DFT results

We ran r2SCAN on O interstitial in amorphous InGaZnO<sub>4</sub> (at a site where it rests at charge 0 as a peroxide ion, with O bonded to Ga at 1.95 Å, In at 2.29 Å, and O bonded to Ga at 1.90 Å, Zn at 1.97 Å) (remark: a learned potential made the glass; not checked against measurements, and a related check on crystals missed; a single hole may be bound too weakly; one site in one model) and found that its effective correlation energy U is -0.65 eV.
We ran r2SCAN+rVV10 on rescaled rev-vdW-DF2 geometries on Si in place of one Ti atom 4.7 Å below the Si-terminated C54-TiSi2(111) surface (indexed with a < b < c) (remark: the same calculation in rev-vdW-DF2 missed its lab check on pure metals; the clean surface is partly reconstructed) and found that its substitution energy (Si taken from solid Si, Ti returned to solid Ti) is 4.44 eV.
We ran harmonic transition-state theory on RPBE//rev-vdW-DF2 on the loss of one F atom from adsorbed CF<sub>2</sub>O to the Cu(111) surface, leaving CFO* and F* and found that its log10 of the forward rate constant in s⁻¹ (200 °C) is 0.2, its log10 of the forward rate constant in s⁻¹ (300 °C) is 2.1, its log10 of the forward rate constant in s⁻¹ (400 °C) is 3.4, its log10 of the backward rate constant in s⁻¹ (300 °C, per site at unit coverages) is 4.3 and its log10 of the reaction probability per collision from the gas (300 °C) is -14.0.
When a lithium atom occupying a magnesium lattice site in MgO (global-minimum configuration found for each charge state) is calculated with HSE06 (remark: the supercell may bias an open shell's anisotropy; not checked against measurements), the slope of the formation energy with tensile biaxial strain in the (001) plane (charge 0, minimum over orientations) is -9 meV/%, the slope of the formation energy with tensile biaxial strain in the (001) plane (charge 0, maximum over orientations) is 3 meV/%, the slope of the formation energy with tensile strain under uniaxial stress along [110] (charge 0, minimum over orientations) is -4 meV/% and the slope of the formation energy with tensile strain under uniaxial stress along [110] (charge 0, maximum over orientations) is 1 meV/%.
We ran r2SCAN+rVV10//rev-vdW-DF2 on the reaction TaCp(CO)2* → Ta(CO)2* + (Cp)* on Si-terminated TaSi2(10-12) (remark: the same calculation in rev-vdW-DF2 missed its lab check; the surface itself rearranges; DFT didn't follow the whole path) and found that its activation barrier from the adsorbed reactant is 2.49 eV.
We ran optB88-vdW//rev-vdW-DF2 on adsorbed CH<sub>2</sub>C on ε-TaN(10-11) (N termination) (remark: the same calculation in rev-vdW-DF2 missed its lab check) and found that its formation energy (against CH4(g) and H2(g)) is 1.31 eV.
When a free-standing (110) film of 6 cation layers cut from tetragonal (P42/nmc) HfO2 (indexed on a 3.6 × 3.6 × 5.2 Å cell, with 1 NH3 taken up on each face per 26 Å² cell) is calculated with LDA on r2SCAN+rVV10 geometries (remark: not checked against measurements; the film left that phase as it relaxed, and what it became depends on the search; the bare film was held to its symmetry), the energy change from the bare film (per NH3 taken up, negative if favorable) is -3.136 eV.
We ran r2SCAN+rVV10//rev-vdW-DF2 on the reaction Ir(MeCp)(chd)* → Ir(cyclo[C(CH2)CHCHCHCH])(chd)* + H* on Ir(111) precovered with 3.7 NH per nm² (1.61 nm² cell, chd: 1,3-cyclohexadiene) (remark: the same calculation in rev-vdW-DF2 missed its lab check on clean surfaces' barriers; the search may have missed a lower arrangement of the layer) and found that its activation barrier from the adsorbed reactant is 1.03 eV.
We ran transition-state theory with Eckart tunneling on r2SCAN-D4//ωB97X-D3(BJ) on the gas-phase reaction Hf(CH3O)3Cp + SiH(NH2)3 → HfH(CH3O)2Cp + Si(NH2)3(OCH3) (second reactant: a molecular model of a hydride on nitride; surface modeled: silicon nitride) (remark: not checked against measurements; another of the model's groups binds in the highest saddle, which may lie too low; overstated, as the saddle lies below the reactants) and found that its log10 of the rate constant in cm³ molecule⁻¹ s⁻¹ (100 °C, high-pressure limit) is -17.9, its log10 of the rate constant in cm³ molecule⁻¹ s⁻¹ (200 °C, high-pressure limit) is -17.8, its log10 of the rate constant in cm³ molecule⁻¹ s⁻¹ (300 °C, high-pressure limit) is -17.7 and its log10 of the rate constant in cm³ molecule⁻¹ s⁻¹ (400 °C, high-pressure limit) is -17.6.
We ran rev-vdW-DF2 on an adlayer of SiH on Si-terminated Mo3Si(110) (1.35 nm² cell) and found that its work function (14.0 per nm²) is 4.46 eV and its mean Bader charge per adsorbate (14.0 per nm²) is -0.03 e.
We ran transition-state theory on r2SCAN+rVV10 on the reaction [C5HF6O2]* + Mo(CO)6 → [C5HF6O2]Mo(CO)5* + CO at a full inhibitor layer of hexafluoroacetylacetone (enol) (bound by Hhfac + OH* → C5HO2F6* + H2O; 2.7 per nm²), less one molecule per cell, on amorphous Al2O3 with 7.2 OH per nm² (1.11 nm² cell, gas at 10 Pa) (remark: not checked against measurements; one patch of a glass that a learned potential made; the slab has a lower form; with estimated vibrations) and found that its Arrhenius activation energy of the reaction from the adsorbed state (250 °C) is 1.77 eV, its log10 of the prefactor of the reaction from the adsorbed state in s⁻¹ (250 °C) is 12.3, its log10 of the rate constant of the reaction from the adsorbed state in s⁻¹ (250 °C) is -4.8, its log10 of the reverse rate constant in s⁻¹ (250 °C) is 11.9 and its log10 of the reaction probability per collision (250 °C) is -16.4.
When the reaction Hf(MeCp)2Me(OMe) → Hf(MeCp)2(OMe)* + Me* (Hf(MeCp)2Me(OMe) = methoxo(methyl)bis(methylcyclopentadienyl)hafnium) at a full inhibitor layer of acetylacetone (enol) (bound by Hacac → C5H7O2* + ½ H2; 2.5 per nm²) on clean ruthenium (0001) surface (1.57 nm² of surface per supercell) is calculated with rev-vdW-DF2//r2SCAN+rVV10 (remark: not checked against measurements; from a constrained structure, not a true saddle), the transition-state energy (relative to the separated reactants) is 0.25 eV, the activation barrier (from the adsorbed state) is 1.11 eV and the shift of the transition-state energy by the inhibitor (inhibited less uninhibited surface, each at its best site) is 1.45 eV.
When the surface reaction BCl* + H* → HCl* + B* on the Rh(111) surface is calculated with harmonic transition-state theory on rev-vdW-DF2 (remark: this method missed its lab check on barriers), the log10 of the forward rate constant in s⁻¹ (200 °C, per site at unit coverages) is -8.2, the log10 of the forward rate constant in s⁻¹ (300 °C, per site at unit coverages) is -4.4, the log10 of the forward rate constant in s⁻¹ (400 °C, per site at unit coverages) is -1.7 and the log10 of the backward rate constant in s⁻¹ (300 °C, per site at unit coverages) is 9.7.
We ran HSE06-D3//r2SCAN+rVV10 on SF<sub>6</sub> on the clean bixbyite Y<sub>2</sub>O<sub>3</sub>(111) surface (molecularly adsorbed at 0.52 per nm²) (remark: not checked against measurements; at best metastable, as a reacted form is lower in r2SCAN+rVV10) and found that its adsorption energy (negative if bound) is -0.45 eV.
When the copper self-interstitial in Cu<sub>3</sub>Al in Pmmn (with lattice parameters ordered a < b) is calculated with RPBE (remark: the same calculation in r2SCAN missed its lab check on diffusion in compounds), the migration barrier (along a) is 0.06 eV, the activation energy of diffusion, formation plus migration (along a, stoichiometric crystal at 300 °C) is 2.91 eV, the migration barrier (along b) is 0.04 eV, the activation energy of diffusion, formation plus migration (along b, stoichiometric crystal at 300 °C) is 2.88 eV, the migration barrier (along c) is 0.15 eV and the activation energy of diffusion, formation plus migration (along c, stoichiometric crystal at 300 °C) is 2.99 eV.
We ran HSE06 on an O vacancy near the interface of SiO2 on the polar faces of GaN (4.4 Å into the amorphous SiO2 from interface 1, the Ga face, (0001), of GaN against SiO2, at a site bonded to 2 Si) (remark: one site in one model; one charge is only metastable; the defect moves or rebonds away from this site; not converged with the cell's size; this method missed its lab check) and found that its transition level above valence band of GaN (+2/0) is 3.71 eV, its transition level below conduction band of GaN (+2/0) is -0.50 eV, its transition level above valence band of amorphous SiO2 (+2/0) is 4.77 eV and its transition level below conduction band of amorphous SiO2 (+2/0) is 2.70 eV.
We ran B2GP-PLYP-D3(BJ)//ωB97X-D3(BJ) on the gas-phase dissociative electron attachment e⁻ + InMeI2 → InMeI⁻ + I (remark: not checked against measurements) and found that its thermochemical threshold energy at 0 K is 0.64 eV.
We ran ωB97M-V/SMD//B3LYP-D4 on Ga–As bond oxidation in Ga(OH)<sub>2</sub>(H<sub>2</sub>O)-AsH<sub>2</sub> (GaAs cluster model) by aqueous Br<sub>2</sub> (explicit solvation by 3 extra waters, 1 molar etchant, oxidation in more than one elementary step) (remark: this method missed its lab check; rough, as its top isn't a saddle; the metal has fewer neighbors than in many solids, so may react far more easily than its film; the metal may hold too few waters; ωB97M-V's barriers on metals are below measured ones) and found that its Gibbs energy barrier at 25 °C (largest rise from the reactants or any minimum reached first) is 12.9 kJ/mol and its log10 of the Eyring rate per bond in s⁻¹ (25 °C, 1 mol/L of etchant) is 10.5.
We ran r2SCAN on the Σ13 (510)[001] symmetric tilt grain boundary in diamond-cubic Si (remark: not checked against measurements; a lower structure may exist) and found that its work of separation is 2.78 J/m².
We ran optB88-vdW//rev-vdW-DF2 on the dissociation of adsorbed N<sub>2</sub>H<sub>4</sub> into adsorbed NH<sub>2</sub>NH and H on Mo(110) with 1.7 preadsorbed ethylbenzene molecules per nm² (1.75 nm² cell, PhEt: ethylbenzene) (remark: the same calculation in rev-vdW-DF2 missed its lab check on clean surfaces' barriers; the search may have missed a lower arrangement of the layer; any barrier to entering the layer is left out) and found that its energy of the transition state relative to the gas-phase reactant is -0.81 eV.
We ran r2SCAN+rVV10 on SiH3(NEt2) adsorbed on α-cristobalite SiO2(101) with 4.9 single silanols per nm² (molecularly adsorbed at 0.61 per nm²) (remark: this method missed its lab check) and found that its adsorption energy (negative if bound) is -0.84 eV.
When a pair of neutral Ni and Sb atoms in vacuum (lowest electronic state found, unrestricted calculation) is calculated with scalar-relativistic r2SCAN, the expectation value of S² (0.7 Å apart) is 0.76, the expectation value of S² (0.8 Å apart) is 0.76, the expectation value of S² (0.9 Å apart) is 0.76, the expectation value of S² (1 Å apart) is 0.76, the expectation value of S² (1.1 Å apart) is 0.76 and the expectation value of S² (1.2 Å apart) is 3.76.
When the reaction Ru(tmm)(CO)3 → Ru(tmm)(CO)2* + CO (Ru(tmm)(CO)3 = tricarbonyl(trimethylenemethane)ruthenium) at a full inhibitor layer of hexafluoroacetylacetone (enol) (bound by Hhfac + NH2* → C5HO2F6* + NH3; 1.7 per nm²) on amorphous Si<sub>3</sub>N<sub>4</sub> with surface densities of 4.3 NH<sub>2</sub> and 4.3 NH per nm² (1.16 nm² of surface per supercell) is calculated with HSE06-D3(BJ)//r2SCAN+rVV10 (remark: not checked against measurements; its edge-sharing tetrahedra may be unusually reactive; one patch of a glass that a learned potential made; the slab has a lower form), the reaction energy (from the separated reactants to the adsorbed products) is 1.73 eV and the reaction energy (from the separated reactants to the separated products) is 1.27 eV.
When wurtzite-type GaN with gadolinium substituted on 16.7% of the cation sites ((0001) film, equibiaxial strain +1%, one SQS realization, cell contents Ga<sub>40</sub>Gd<sub>8</sub>N<sub>48</sub>) is calculated with PBEsol (remark: not checked against measurements), the lattice constant a is 3.326 Å and the lattice constant c is 5.229 Å.
We ran ωB97M-V//ωB97X-D3(BJ) on the gas-phase dissociation ZrMe2⁻ → ZrMe⁻ + CH3 (remark: not checked against measurements) and found that its dissociation energy at 0 K is 3.02 eV.
We ran r2SCAN-D4//ωB97X-D3(BJ) on the gas-phase dissociative electron attachment e⁻ + Sn(allyl) → Sn + allyl⁻ (remark: not checked against measurements; an atom's spin-orbit lowering may be too small) and found that its thermochemical threshold energy at 0 K is 1.66 eV.
When gaseous YCl2(OEt) is calculated with PBE0-D3(BJ), the dipole moment is 3.38 D, the HOMO energy is -8.25 eV, the computed HOMO-LUMO gap is 5.99 eV, the zero-point energy is 188.3 kJ/mol, the standard entropy at 298 K is 421 J/(mol K) and the harmonic wavenumber of the strongest infrared band is 1194 cm-1.
When the gas-phase dissociative ionization e⁻ + SnH3F → SnH2F⁺ + H + 2 e⁻ is calculated with ωB97M-V//ωB97X-D3(BJ) (remark: not checked against measurements), the thermochemical threshold energy at 0 K is 11.21 eV.
We ran r2SCAN on an ordered alloy with Sc on 1 of 4 Al sites in AlN in P63mc (wurtzite structure, neutral Al3ScN4 cell of symmetry P3m1, Sc fills whole (0001) planes) and found that its mean lattice constant a (of the host's cell) is 3.194 Å, its mean lattice constant c (of the host's cell) is 5.133 Å and its volume change per Sc atom (from the pure host) is 7.6 Å³.
When an In atom (bonded to 5 O and 1 H; to 5 O without the defect; 1.84 Å from the defect) at interstitial H (charge -1; as H on metal; nearest metals Zn at 1.7 Å, In at 1.8 Å, Zn at 2.5 Å, In at 2.8 Å and Zn at 3.3 Å) in amorphous In-Zn oxide (In:Zn = 1:1) is calculated with r2SCAN (remark: such values missed their lab check, which had only other elements; a learned potential made the glass; usually not the lowest form at this charge), the quadrupole coupling C_Q of ¹¹⁵In is 318 MHz and the field-gradient asymmetry η is 0.69.
When a pair of neutral Br and Sr atoms in vacuum (positive sign corresponds to δ+ on Sr, lowest electronic state obtained) is calculated with scalar-relativistic r2SCAN, the dipole moment (2.2 Å apart) is 2.75 D and the dipole moment (2.4 Å apart) is 3.38 D.
When the gas-phase reaction MoOF4 + Si(OH)(OSiH3)3 → MoO(OH)F3 + SiF(OSiH3)3 (second reactant: a molecular model of a lone silanol; surface modeled: silica) is calculated with ωB97X-D3(BJ), the reaction entropy at 298 K and 1 bar is -1.8 J/(mol K) and the zero-point contribution to the reaction enthalpy is -0.8 kJ/mol.